First-principles data

- LaAg2Pt3 [Cmmm]: MACE-MPA-0 (machine-learned potential) bulk modulus K 118 GPa
- ZrS3 [P21/m]: MACE-MPA-0+D3(BJ) (machine-learned potential) volume per atom 20.7 A^3/atom
- LaYGaAl [Amm2]: DFT (PBEsol) electrical resistivity at 300 K 87.6 μΩ·cm
- cubic GaGeIr [F-43m], lattice fixed to that of CoGaGe: DFT (PBEsol) DOS near EF (about ±0.2 eV) 0.476 states/eV per atom, Fermi velocity averaged over the Fermi surface 8.286 10⁵ m/s
- rhombohedral Ag2AuSr [R3m]: hybrid DFT (HSE06) ΔHf -0.32 eV atom⁻¹
- trigonal AlGaN3Sc [P3m1]: DFT-LDA theoretical minimum direct band gap 1.890 eV
- RbVTe3 [C2221], on the lattice of CsVTe3: DFT (PBEsol) (remark: without LO-TO splitting) ω_max(Γ) 305 1/cm
- tetragonal AgPdSc [I4mm], lattice fixed to that of ScAuAg: SCAN theoretical bandgap 0.00 eV
- VPd2Au [P4/mmm]: DFT-LDA Debye temperature from elastic constants 316.9 K
- orthorhombic AuCoMnPt [Pmmm]: OFR2 (remark: not the ground state; doubtful: the run may have ended in a false, metastable or unconverged electronic or spin state) DOS spin polarization near EF -54.83 %
- ilmenite-type CuO3V [R-3]: hybrid DFT (HSE06) theoretical bandgap 1.73 eV
- rhombohedral CdHgSeTe [R3m], +1% equibiaxial strain in (0001): SevenNet-l3i5+D3(BJ) (machine-learned potential) strain energy 1.385 meV atom⁻¹, mean biaxial stress (tension positive) 0.691 GPa